Calculated properties

| Formula | Space group | System | Method | Remark | Result |
|---|---|---|---|---|---|
| the reaction MoO2Cl2* → MoO2Cl* + Cl* on Si-terminated Mo3Si(110) precovered with 7.4 Cl per nm² | - | 1.35 nm² cell | optB88-vdW//rev-vdW-DF2 | the same calculation in rev-vdW-DF2 missed its lab check on clean surfaces' barriers; the barrier may be too high, as the path starts above the reactants' lowest state; the layer rearranges into a higher form than its reference, and a lower one may exist; the saddle is mainly another motion than the bond's breaking | ETS − E(gas-phase reactant) 0.59 eV; change in apparent activation energy relative to the clean surface, both measured from the gas phase 3.22 eV |
| monoclinic ZrO₂ | - | Cl–Si defect pair (Cl_O–Si_Zr), charge state +1, at the O site coordinated by 3 Zr at 2.05–2.16 Å | r2SCAN | such values missed their lab check | ΔEB(O 1s) w.r.t. perfect bulk (initial-state approx., 1 atom, 3.3 Å from defect center) 0.23 eV; ΔEB(O 1s) w.r.t. perfect bulk (initial-state approx., 1 atom, 3.6 Å from defect center) 0.11 eV; ΔEB(O 1s) w.r.t. perfect bulk (initial-state approx., 1 atom, 3.9 Å from defect center) 0.22 eV; ΔEB(O 1s) w.r.t. perfect bulk (initial-state approx., 1 atom, 4.0 Å from defect center) 0.16 eV; ΔEB(O 1s) w.r.t. perfect bulk (initial-state approx., 1 atom, 4.2 Å from defect center) 0.34 eV; ΔEB(O 1s) w.r.t. perfect bulk (initial-state approx., 1 atom, 5.1 Å from defect center) 0.31 eV |
| Ru(0001) surface step CH₃OH(a) → CH₃O(a) + H(a) (1.9 MeCp/nm² preadsorbed) | - | periodic surface cell of 1.59 square nanometres | harmonic transition-state theory on optB88-vdW//rev-vdW-DF2 | the same calculation in rev-vdW-DF2 missed its lab check on clean surfaces' barriers | log10 k_fwd (s⁻¹) at 200 °C 8.0; log10 k_fwd (s⁻¹) at 300 °C 8.8; log10 k_fwd (s⁻¹) at 400 °C 9.3; log10(k_rev/s⁻¹) at 300 °C, per site at unit coverages 1.8 |
| amorphous In-Ga-Zn oxide (In:Ga:Zn = 3:2:1) | - | O atom (bonded to 1 In and 2 Ga; 2.91 Å from the defect) at interstitial H (charge -1; as a hydroxyl; nearest metals In at 2.6 Å, Zn at 2.6 Å, In at 2.7 Å, Ga at 2.8 Å and Ga at 3.0 Å) | LAK on r²SCAN geometries | such values missed their lab check; a learned potential made the glass; it may ionize in a larger cell; metals trap two of the electrons, and in HSE06 such forms are almost never as stable as charge +1 | oxygen-17 quadrupolar coupling C_Q 3.99 MHz |
| TaN | P6̄2m, hexagonal | Zn at an interstitial site (Znᵢ) | optB86b-vdW on r²SCAN geometries | not checked against measurements; may not be converged with the cell's size; it pushes an atom of N off its site | dissolution energy of Zn, referenced to bulk Zn 7.60 eV |
| the reaction TiCl* + H* → Ti* + HCl* on Si/Ti-terminated Ti5Si3(0001) | - | - | optB88-vdW//rev-vdW-DF2 | this method puts whole depositions too far uphill; the program warned about an electronic state | ΔrE for separately adsorbed species 3.32 eV |
| aqueous conversion of [Mo(C4H4O6)(H2O)3]⁺ (octahedral, quartet, ligand bound by 1 alcohol OH and 2 carboxyl O, protonated at alcohol O and coordinated alcohol O) to [Mo(C4H4O6)(H2O)4]⁺ (octahedral, quartet, ligand bound by 1 alcohol O and 1 carboxyl O, protonated at alcohol O and carboxyl O) | - | balanced by liquid water; ligand, in any protonation state: L-tartrate | PBE0-D3(BJ)/SMD//B3LYP-D4 with no outer waters | not checked against measurements | standard Gibbs energy change (ΔG°, 25 °C) 6.0 kJ mol⁻¹ |
| a shorted capacitor of polar (Pca21) Hf0.5Zr0.5O2 (001) between Ta-ended TaN(111) electrodes | - | 8 cation planes thick, ordered alloy, rock-salt TaN strained to fit the film, abrupt single-domain model, polarization counted from cubic fluorite, with 1/2 O removed and 1/2 F added for each outermost cation at its top interface, at the bottom electrode | RPBE on r²SCAN+rVV10 geometries | the same calculation in r2SCAN+rVV10 missed its lab check; an electrode reconstructed; includes any change in the interface's bonding | n-type Schottky barrier for P away from the electrode relative to P toward it -0.85 eV |
| bare Rh(111) slab | - | C atom (bonded to 2 H and 2 C) of intact adsorbed CpH, adsorbed at an areal density of 1.01/nm² | RPBE ΔSCF on r²SCAN+rVV10 geometries | its lab check passed, but had no case like this | binding energy of the C 1s photoemission line (zero at the Fermi level, calibrated using one measured line) 284.23 eV |
| gaseous GaMe2(NC4H8) | - | name: dimethyl(pyrrolidino)gallium | CCSD(T)//ωB97X-D3(BJ) | not checked against measurements; the ion is at best metastable | adiabatic electron affinity (EA_a) -0.13 eV; E(neutral) − E(anion) at the anion's equilibrium geometry 0.68 eV |
| SiO₂(101) (α-cristobalite, OSiMe3: 2.4 nm⁻², OH: 2.4 nm⁻²) | - | C atom (in a molecule with no bond to the surface; bonded to 2 H, O and C; one of 3 alike) of intact adsorbed (3-aminopropyl)triethoxysilane, adsorbed at an areal density of 0.61/nm² | r²SCAN+rVV10 | one of several forms of this termination | d(C–H) 1.10 Å; d(C–O) 1.43 Å; C–C bond length 1.51 Å; z coordinate relative to the highest non-hydrogen atom of the slab without adsorbate 3.1 Å |
| the reaction cyclo[C(CH2)CHCCHCH]* → cyclo[C(CH2)CCCHCH]* + H* on Al-terminated D023-ZrAl3(110) | - | - | rev-vdW-DF2 | - | transition-state C–H bond length for the bond being broken 1.73 Å; transition-state imaginary-mode wavenumber with immobile slab atoms, sign dropped 966 1/cm; net Bader charge on the adsorbate in the activated complex -3.04 e; zero-point vibrational energy correction to the forward reaction barrier -0.15 eV |
| initially bare Si(100), with buckled dimers (p(2×2)), after adding 13.5 F per nm² | - | one impact of a neutral 5 eV H atom, incident along the normal, aimed at a point 0.1 Å from the highest Si atom, on a line that passes 1.30 Å from F 0.8 Å above the top and 1.50 Å from F 0.6 Å above the top, slab at 0 K | r²SCAN molecular dynamics | one trajectory, not a mean | kinetic energy of the remaining atoms at the end of the simulation (85 fs) 0.31 eV; ΔE_pot(t_end = 85 fs) 0.19 eV; E_diss (damping into the surrounding solid, end of the 85 fs run) 0.00 eV |
| the reaction Ir(C2H4)2(Cp)* → Ir(cyclo[CCHCHCHCH])(C2H4)2* + H* on Ir(111) precovered with 5.6 NH per nm² | - | 1.61 nm² cell | harmonic transition-state theory on RPBE//rev-vdW-DF2 | the layer rearranges into a lower form than its reference; counts from the reactant's rearranged layer; the search may have missed a lower arrangement of the layer; may be too fast, as any rise to the separated fragments isn't counted; the reactant is unbound in this method, so this means little | log10 k_fwd (s⁻¹) at 200 °C 0.1; log10 k_fwd (s⁻¹) at 300 °C 2.2; log10 k_fwd (s⁻¹) at 400 °C 3.7 |
| hydroxylated monoclinic HfO₂(1̄11) surface (2.3 terminal OH/nm², 2.3 bridging OH/nm²) | - | C atom (bonded to H and C, and to O of the surface) of intact adsorbed C2H2, adsorbed at an areal density of 0.76/nm² | PBEsol ΔSCF on r²SCAN+rVV10 geometries | its lab check passed, but had no case like this; a bond of the surface opens | C 1s BE (vs. E_vac of the adsorbate-free surface, one-point calibration to experiment) 290.51 eV |
| a free-standing (11-20) film of 7 cation layers cut from hexagonal (P-3m1) La2O3 | - | indexed on a 3.9 × 3.9 × 6.1 Å cell, bare | r²SCAN+rVV10 | not checked against measurements; the k-mesh can miss a band edge | Eea relative to the bulk conduction-band edge (mean of both sides) 0.16 eV |